* I4/mmm WSi2(001) on I-42d CuAlS2(101): r2SCAN+rVV10 minimum interfacial distance 2.20 angstrom, interface dipole Δ -0.169 eV
* monoclinic Bi₂Se₃O₁₀ (100) on kesterite CZTS (001): r2SCAN+rVV10 with HSE06 band edges E_v(Bi₂Se₃O₁₀) - E_v(Cu₂ZnSnS₄) -3.54 eV, E_c(Bi₂Se₃O₁₀) - E_c(Cu₂ZnSnS₄) -0.175 eV